First-principles data

formula	symmetry	functional	volume [Å³/atom]
NdOH	P21/m	r²SCAN	13.3